Calculated properties

| Compound | Symmetry | Functional | Result |
|---|---|---|---|
| Mg6FeVO8 | Cmmm | r2SCAN+U | elastic constant (C44) 126 GPa; elastic constant (C55) 124 GPa; elastic constant (C66) 51.5 GPa |
| Sr3Al2N4 | C2/c | DFT (r2SCAN) | elastic constant (C46) 12.0 GPa |
| WPd2 | I4/mmm | DFT (r2SCAN) | elastic constant (C11) 421 GPa; elastic constant (C12) 107 GPa; elastic constant (C13) 165 GPa; elastic constant (C33) 330 GPa; elastic constant (C44) 112 GPa; elastic constant (C66) 47.2 GPa |
| BaAgGa2Al | I-4m2 | DFT (r2SCAN) | elastic constant (C11) 107 GPa; elastic constant (C12) 22.1 GPa; elastic constant (C13) 40.7 GPa; elastic constant (C33) 88.2 GPa; elastic constant (C44) 43.1 GPa; elastic constant (C66) 28.0 GPa |
| Y2Cu2O5 | Pna21 | DFT (r2SCAN) | elastic constant (C44) 49.6 GPa; elastic constant (C55) 70.6 GPa; elastic constant (C66) 34.3 GPa |
| LaMgCu2Si2 | P-3m1 | DFT (r2SCAN) | elastic constant (C11) 205 GPa; elastic constant (C12) 54.5 GPa; elastic constant (C13) 50.6 GPa; elastic constant (C33) 143 GPa; elastic constant (C44) 59.4 GPa; elastic constant (C14) 17.5 GPa |
| CuGaGeTe4 | I-4 | r2SCAN+rVV10 | elastic constant (C16) 0.2 GPa |
| NiPdS4 | C2/c | r2SCAN+rVV10 | elastic constant (C11) 226 GPa; elastic constant (C12) 18.5 GPa; elastic constant (C13) 71.2 GPa; elastic constant (C22) 28.6 GPa; elastic constant (C23) 16.2 GPa; elastic constant (C33) 223 GPa |
| C12H12Cl2CoN2 | P-1 | r2SCAN+rVV10 | elastic constant (C24) 4.0 GPa; elastic constant (C25) -2.0 GPa; elastic constant (C26) -0.1 GPa; elastic constant (C34) 2.4 GPa; elastic constant (C35) 1.9 GPa; elastic constant (C36) -0.8 GPa |
| TaWO6 | Fm-3m | DFT (r2SCAN) | elastic constant (C11) 571 GPa; elastic constant (C12) 57.9 GPa; elastic constant (C44) 52.0 GPa |
| Sr2SiO4 | P2_1/m | DFT (r2SCAN) | elastic constant (C44) 28.8 GPa; elastic constant (C55) 44.5 GPa; elastic constant (C66) 19.5 GPa; elastic constant (C15) -31.6 GPa; elastic constant (C25) -1.2 GPa; elastic constant (C35) -16.8 GPa |
| SrCa3Ag4 | Pmm2 | DFT (r2SCAN) | elastic constant (C11) 43.5 GPa; elastic constant (C12) 29.6 GPa; elastic constant (C13) 26.3 GPa; elastic constant (C22) 58.0 GPa; elastic constant (C23) 30.9 GPa; elastic constant (C33) 49.9 GPa |